Simulation summary

AuScSTe (No. 160) | DFT-PBE (remark: doubtful) | density of states within about 0.2 eV of the Fermi level 0.042 states/eV per atom